First-principles data

TiB₂ in P6/mmm, Ti diffusion via vacancies, diffusion of the material's own atoms by RPBE on r2SCAN geometries (remark: not checked against measurements; activation energies built on it missed their lab check) -> migration barrier (within the (001) plane) 5.79 eV, upper bound on the migration barrier (in all three dimensions) 8.24 eV
ordered Ge₀.₂₅Si₀.₇₅ in P4̄m2, point defect Sr_Ge, ordered alloy by r2SCAN with HSE06 band edges (remark: such peaks were too low in GaN; this method missed its lab check on levels) -> emission peak if radiative (hole capture at charge -1) 0.48 eV
am-InGaZnO₄, O atom (neighbours Ga at 1.92 Å (which has 4 O), Zn at 2.08 Å (4 O), Zn at 2.08 Å (4 O), In at 2.18 Å (5 O)), pristine structure from quench run 4, 1 eV line broadening, absolute energy scale set by the measured peak of ZnO by r2SCAN with a full core hole (remark: not checked against measurements; a learned potential made the glass) -> peak cross-section of the O K-edge absorption (1st of 4 peaks) 1.07 Mb, peak cross-section of the O K-edge absorption (2nd of 4 peaks) 1.11 Mb, peak cross-section of the O K-edge absorption (3rd of 4 peaks) 0.41 Mb, peak cross-section of the O K-edge absorption (4th of 4 peaks) 0.39 Mb
the gas-phase dissociative ionization e⁻ + HfH2F2 → HfH2F⁺ + F + 2 e⁻ by ωB97M-V//ωB97X-D3(BJ) (remark: not checked against measurements) -> thermochemical threshold energy at 0 K 14.68 eV
diffusion of Ge along the fcc Cu Σ5 (210)[001] symmetric tilt GB by PBEsol (remark: the same calculation in r2SCAN missed its lab check) -> migration barrier of the pair of substitutional Ge and a vacancy on Cu sites (along [001]) 0.58 eV, migration barrier of the pair of substitutional Ge and a vacancy on Cu sites (along [1-20]) 0.58 eV, migration barrier of the Ge interstitial or interstitialcy (along [001]) 0.67 eV, migration barrier of the Ge interstitial or interstitialcy (along [1-20]) 0.98 eV
[WO₂(C₆H₄NO₂)(OH)(H₂O)](aq), distorted octahedral, singlet, ligand bound by 1 carboxyl O and 1 ring N; ligand, in any protonation state: picolinate by ωB97M-V/SMD//B3LYP-D4 with no outer waters -> Wiberg bond order from W to the ligand's carboxyl O 0.51, Wiberg bond order from W to the ligand's ring N 0.29, lowest Wiberg bond order from W to oxo 1.64, highest Wiberg bond order from W to oxo 1.71, Wiberg bond order from W to hydroxide 0.83, Wiberg bond order from W to water 0.20
amorphous In-Ga-Zn oxide (In:Ga:Zn = 10:1:1), O atom (bonded to 4 In; 3.30 Å from the defect) at an O vacancy (charge +2; the missing O was bonded to 4 In; nearest metals In at 2.2 Å, In at 2.5 Å, In at 2.6 Å, In at 2.6 Å and In at 3.7 Å) by r2SCAN (remark: such values missed their lab check; a learned potential made the glass) -> quadrupole coupling C_Q of ¹⁷O -3.06 MHz, field-gradient asymmetry η 0.10
Si₀.₅Ge₀.₅(100)-(2×1) with its dimer atoms each bearing one H, etch step (*Ge)2(*GeH)SiH + HCl(g) → (*Ge)2SiHCl + *GeH2 (HCl breaking the Si-Ge dimer bond), one Si at the site coordinated before the step to H at 1.49 Å and Ge at 2.38, 2.39 and 2.44 Å, 1.22 nm² simulation cell by transition-state theory on rev-vdW-DF2//r2SCAN+rVV10 (remark: r2SCAN+rVV10 missed its lab check on barriers; one random arrangement of the alloy) -> log10 of the rate of crossing the barrier in s⁻¹ (from the gas at 1 Torr, per free site, 25 °C) -14.7, log10 of the rate of crossing the barrier in s⁻¹ (from the gas at 1 Torr, per free site, 250 °C) -7.0, log10 of the rate of crossing the barrier in s⁻¹ (from the gas at 1 Torr, per free site, 600 °C) -2.8, log10 of the rate constant of crossing the barrier in s⁻¹ (from the adsorbed state, 25 °C) -8.3